First-principles data

formula  system  functional  remark  mean Born dynamical charge of Sm [e]  mean Born dynamical charge of Hf [e]  mean Born dynamical charge of O [e]
polar Pca2₁ HfO2 containing Sm on 12.5% of cation sites together with compensating O-site vacancies on 3.12% of O sites  unstressed, disorder represented by a single Hf28Sm4O62 quasirandom cell  r²SCAN+rVV10  -  4.06  5.14  -2.58
polar Pca2₁ HfO2 containing Sm on 18.8% of cation sites together with compensating O-site vacancies on 4.69% of O sites  unstressed, disorder represented by a single Hf26Sm6O61 quasirandom cell  r²SCAN+rVV10  the polar phase is strongly distorted  4.07  5.13  -2.59